According to r²SCAN, the (112) surface of NaS2 [I-42d] (ending in half a plane of Na over Na and S, from the bulk band edges) has an EA of 2.31 eV. At the r²SCAN level, the (110) surface of Ba2YNbO6 [Fm-3m] (ending in 2 O over Ba2YNbO2, from the bulk band edges) shows an EA of 2.36 eV. At the r²SCAN level, a (101) slab of orthorhombic Gd2O5Ti (top layer O, then Ti, from the bulk band edges) shows an EA of 2.61 eV. According to r2SCAN+rVV10, a (110) slab of Ag2Al2Se3Te [C2] (top layer Ag, then Se, from the bulk band edges) has an EA of 4.06 eV. At the HSE06 level, a (10-1) slab of α-Hf2O9P2 [C2/m] (top layer HfO3, then O, from the bulk band edges) shows an EA of 1.49 eV. At the r²SCAN level, a (100) slab of B4GeO9Rb2 [P2_1] (top layer O (out of BO), then B, O, O, BO, O, 2 O, BO, B (out of BO) and Rb3Ge2O2, from the bulk band edges) shows an EA of 1.62 eV. At the HSE06 level, a (10-1) slab of S3Sc2 [C2/m] (top layer S3Sc2, then S3Sc2, from the bulk band edges) shows an EA of 4.18 eV. According to r²SCAN, a (111) slab of double perovskite Ba2MgO6U (top layer half a plane of Mg, then BaO3, from the bulk band edges) has an EA of 2.25 eV. According to HSE06, a (001) slab of infinite-layer CaCuO2 (top layer half a plane of CuO2, then Ca, from the bulk band edges) has an EA of 4.16 eV. According to HSE06, a (110) slab of GaMgMoO4 [Imma] (top layer half a plane of Ga, then MgMoO4, from the bulk band edges) has an EA of 2.41 eV. At the r2SCAN+rVV10 level, a (001) slab of BiCaCuSe3 [P2_1/m] (top layer Se, then BiSe, from the bulk band edges) shows an EA of 3.79 eV. According to r²SCAN, a (20-1) slab of Cs2O7U2 [C2/m] (top layer O, then O and U, from the bulk band edges) has an EA of 2.94 eV. At the r2SCAN+rVV10 level, the (010) surface of Ag3VSe2S2 [Cmm2] (ending in half a plane of Ag over S, from the bulk band edges) shows an EA of 5.58 eV. According to HSE06, a (001) slab of FSb3Sr5 [I4/mcm] (top layer half a plane of SbF, then 2 Sr, from the bulk band edges) has an EA of 2.89 eV. At the HSE06 level, a (0001) slab of alpha-Al2O3 (top layer Al, then 3 O, from the bulk band edges) shows an EA of -0.69 eV. When Al2O3 (amorphous) is measured, the electron affinity is 3 eV. According to HSE06, a (100) slab of NdP2S7Tl [P2_1/c] (top layer Tl, then 2 S, from the bulk band edges) (remark: 4f levels left out) has an EA of 3.07 eV. At the HSE06 level, a (021) slab of ErKO8S2 [P2_1/c] (top layer K (out of KS), then O, O, K, O, S (out of KS) and S, from the bulk band edges) (remark: 4f levels left out) shows an EA of 0.14 eV. According to r2SCAN+rVV10, a (51-2) slab of AsSeTe [C2/m] (top layer As (out of AsSeTe), then TeSe (out of AsSeTe) and AsSeTe, from the bulk band edges) has an EA of 4.28 eV. According to HSE06, a (010) slab of wurtzite-stannite Cu2HgS4Si (top layer 2 S, then 2 Cu, from the bulk band edges) has an EA of 4.21 eV. According to HSE06, a (010) slab of N2SiSr [P2_1/c] (top layer Sr, then N, from the bulk band edges) has an EA of 0.20 eV. According to r²SCAN, a (100) slab of Ba3GeO5 [I4/mcm] (top layer Ba, then 2 O, from the bulk band edges) has an EA of -1.62 eV. According to HSE06, the (102) surface of β-V2O5 [P21/m] (ending in O over V, O, O, O, 2 O, 2 V, 2 O, V and O, from the bulk band edges) has an EA of 6.62 eV. In experiments on V2O5 (Pmmn), the electron affinity is 6.46 eV. According to r²SCAN, a (10-10) slab of Ba3MgO9Ta2 [P-3m1] (top layer half a plane of BaMgO, then 2 O, from the bulk band edges) has an EA of 1.05 eV. At the HSE06 level, the (001) surface of BiAsN [Cm] (ending in N over N, from the bulk band edges) shows an EA of 3.22 eV. At the r²SCAN level, a (110) slab of RuSSe [P2_13] (top layer S, then Ru2SeS, from the bulk band edges) shows an EA of 4.82 eV. According to r²SCAN, the (010) surface of monoclinic CuNb2O6 [P21/c] (ending in half a plane of Cu over O, O, Nb, O, O, Nb, O, O and Cu, from the bulk band edges) has an EA of 5.56 eV. According to HSE06, a (100) slab of Ba4Br2Si3 [P2_1/c] (top layer Br, then Br, from the bulk band edges) has an EA of 3.30 eV. According to r2SCAN+rVV10, a (10-11) slab of PbSnTe2 [R-3m] (top layer half a plane of Sn, then Te, from the bulk band edges) has an EA of 3.86 eV. At the r²SCAN level, a (010) slab of HfO8Ti3 [P-1] (top layer O, then O, O, O and Hf, from the bulk band edges) shows an EA of 4.77 eV. At the r²SCAN level, the (110) surface of Sr3Hf2O7 [Ccce] (ending in O (out of SrO2) over SrO (out of SrO2) and HfO, from the bulk band edges) shows an EA of 0.99 eV. At the r²SCAN level, the (01-12) surface of Ba2LaSbO6 [R-3] (ending in O over 2 Ba, from the bulk band edges) shows an EA of -0.64 eV. According to r²SCAN, a (010) slab of NaO3RbTi [C2/c] (top layer Rb, then O, from the bulk band edges) has an EA of 0.21 eV.